When the (001) surface of Ti8Al (I4/mmm) (7.9 Å film) is calculated with HSE03, the average DOS within approximately ±0.2 eV of the Fermi level is 0.932 states/eV per atom.
We ran HSEsol on an isolated sheet of tetragonal Fe1 Mn1 S2 (No. 115) (4 monolayers) and found that its average DOS within approximately ±0.2 eV of the Fermi level is 0.334 states/eV per atom, its spin polarization near the Fermi level is 96.88 % and its largest single-site spin moment (m$_{max}$) is 3.896 μB.
When the (100) surface of LaRhNiP2 (P4/nmm) (8.1 Å film) is calculated with DFT-HSE06, the average DOS within approximately ±0.2 eV of the Fermi level is 0.270 states/eV per atom.
We ran r²SCAN+SOC on a monoclinic Ag5 Zr1(1 0 0) slab (No. 12) (slab thickness = 13.1 Å) and found that its average DOS within approximately ±0.2 eV of the Fermi level is 0.527 states/eV per atom.
When RuNi3Cu2 (P3m1) is calculated with DFT-PBEsol, the average DOS within approximately ±0.2 eV of the Fermi level is 1.232 states/eV per atom, the spin polarization near the Fermi level is -37.15 %, the Hill shear modulus is 90.30 GPa, the polycrystalline Young's modulus (Hill) is 238.2 GPa, the second-order elastic constant C$_{11}$ is 374.2 GPa and the second-order elastic constant C$_{12}$ is 171.2 GPa.
We ran r²SCAN+SOC on a tetragonal C5 Ta4 W1(1 1 0) slab (No. 139) (slab thickness = 8.8 Å) and found that its average DOS within approximately ±0.2 eV of the Fermi level is 0.359 states/eV per atom.
We ran HSEsol on tetragonal Cu1 Pd1 V3 (No. 107) and found that its average DOS within approximately ±0.2 eV of the Fermi level is 0.545 states/eV per atom.
When the (110) surface of La4Ir2Rh (C2/m) (12.2 Å film) is calculated with v2-sregTM, the average DOS within approximately ±0.2 eV of the Fermi level is 0.720 states/eV per atom.
When hexagonal ordered ScTe$_{0.5}$Se$_{0.5}$ (No. 187) is calculated with DFT-HSE06, the average DOS within approximately ±0.2 eV of the Fermi level is 0.447 states/eV per atom and the mean Fermi velocity ⟨v$_{F}$⟩ is 3.927 10⁵ m/s.
We ran DFT (LDA) on hexagonal Al1 Mg1 Y1 (No. 189) and found that its average DOS within approximately ±0.2 eV of the Fermi level is 0.250 states/eV per atom.
When the (110) surface of Fe3Pd5 (P4/mmm) (3.8 Å film) is calculated with PBEsol+SOC, the average DOS within approximately ±0.2 eV of the Fermi level is 1.046 states/eV per atom, the largest single-site spin moment (m$_{max}$) is 3.170 μB and the maximum absolute local orbital moment is 0.054 μB.
We ran DFT-PBEsol on a hexagonal Ge2 Pd6 S1(10$\bar{1}$0) slab (No. 189) (slab thickness = 17.9 Å) and found that its average DOS within approximately ±0.2 eV of the Fermi level is 0.392 states/eV per atom.
We ran BEEF-vdW on a (010) slab of Fe1 Li1 O6 Pb2 (around 8 Å in thickness, indices relative to the ordered structure's axes) (remark: not the ground state) and found that its average DOS within approximately ±0.2 eV of the Fermi level is 0.214 states/eV per atom, its spin polarization near the Fermi level is 13.33 % and its largest single-site spin moment (m$_{max}$) is 3.060 μB.
When a trigonal Al2 In1(11$\bar{2}$0) slab (No. 164) (slab thickness = 4.5 Å) is calculated with DFT-PBEsol (remark: doubtful), the average DOS within approximately ±0.2 eV of the Fermi level is 0.545 states/eV per atom.
When the (0001) surface of Cu2Sn3 (P63/mmc) (18.8 Å film) is calculated with DFT-HSE06, the average DOS within approximately ±0.2 eV of the Fermi level is 0.292 states/eV per atom.
When a monoclinic Ba6 F1 O5(0 1 0) slab (No. 12) (slab thickness = 5.8 Å) is calculated with DFT-HSE06, the average DOS within approximately ±0.2 eV of the Fermi level is 0.288 states/eV per atom.
We ran DFT-PBEsol on ZrTiAs2 (R3m) and found that its average DOS within approximately ±0.2 eV of the Fermi level is 0.284 states/eV per atom and its mean Fermi velocity ⟨v$_{F}$⟩ is 2.817 10⁵ m/s.
We ran DFT-r2SCAN on the (10-10) surface of MgZrSb2 (P-3m1) (10.6 Å film) and found that its average DOS within approximately ±0.2 eV of the Fermi level is 0.300 states/eV per atom.
When an orthorhombic Ge1 Mo1 Zr1(0 1 0) slab (No. 62) (slab thickness = 5.3 Å) is calculated with DFT-PBEsol, the average DOS within approximately ±0.2 eV of the Fermi level is 0.966 states/eV per atom.
When a tetragonal Ba1 Mg2 Si2(1 0 0) slab (No. 139) (slab thickness = 11.5 Å) is calculated with DFT-HSE06 (remark: doubtful), the average DOS within approximately ±0.2 eV of the Fermi level is 0.237 states/eV per atom.
When the (100) surface of Y8FeGa2 (C2/m) (8.5 Å film) is calculated with HSE03, the average DOS within approximately ±0.2 eV of the Fermi level is 0.493 states/eV per atom.
We ran r²SCAN+rVV10 on a tetragonal Al5 Ni2 Ti1(1 0 0) slab (No. 139) (slab thickness = 3.9 Å) and found that its average DOS within approximately ±0.2 eV of the Fermi level is 0.803 states/eV per atom.
When a monoclinic Ca1 In2 Ni2(1 1 0) slab (No. 12) (slab thickness = 11.1 Å) is calculated with MS-PBEl, the average DOS within approximately ±0.2 eV of the Fermi level is 0.663 states/eV per atom.
We ran DFT-r2SCAN on the (11-20) surface of CaY3 (P-6m2) (7.2 Å film) and found that its average DOS within approximately ±0.2 eV of the Fermi level is 1.783 states/eV per atom.
We ran HSE12s on tetragonal Np1 O1 S1 (No. 129) (remark: doubtful) and found that its average DOS within approximately ±0.2 eV of the Fermi level is 0.875 states/eV per atom and its spin polarization near the Fermi level is 100 %.
When the (110) surface of ScZrAl (I4mm) (11.1 Å film) is calculated with HISS, the average DOS within approximately ±0.2 eV of the Fermi level is 0.655 states/eV per atom.
When tetragonal Ge2 Y3 (No. 127) is calculated with AM05, the average DOS within approximately ±0.2 eV of the Fermi level is 0.853 states/eV per atom.
When a tetragonal Ta1 Ti1(1 0 0) slab (No. 129) (slab thickness = 4.9 Å) is calculated with DFT (LDA), the average DOS within approximately ±0.2 eV of the Fermi level is 1.370 states/eV per atom.
We ran DFT-HSE06 on ScTi2N2 (Immm) and found that its average DOS within approximately ±0.2 eV of the Fermi level is 0.356 states/eV per atom.
When VW2Ge3Si3 (I4mm) is calculated with vdW-DF-cx, the average DOS within approximately ±0.2 eV of the Fermi level is 0.306 states/eV per atom.
When a cubic Ag2 Al1 Y1(1 1 0) slab (No. 225) (slab thickness = 11.9 Å) is calculated with DFT-HSE06, the average DOS within approximately ±0.2 eV of the Fermi level is 0.406 states/eV per atom.
We ran DFT-HSE06 on the (100) surface of Nb2Ti3C5 (C2/m) (17.8 Å film) and found that its average DOS within approximately ±0.2 eV of the Fermi level is 0.214 states/eV per atom.